Computed values

| Formula | Symmetry | System | Theory | Result |
|---|---|---|---|---|
| GeSiN2O | P2_1 | B incorporated on the Si sublattice, 16.7% B-doped | HSE03 | theoretical largest energy gap near the Fermi level 4.090 eV; theoretical highest occupied to lowest unoccupied eigenvalue gap 0.577 eV; net μ_spin per cell 1 μ_B; maximum local spin moment 0.413 μ_B |
| KCu2VSe4 | Ama2 | - | PBE | theoretical largest energy gap near the Fermi level 0.830 eV; theoretical highest occupied to lowest unoccupied eigenvalue gap 0.830 eV |